Hg3STe2 [No. 36], (010) slab, 7.7 Å film | TASK | conduction band minimum below the vacuum level 3.91 eV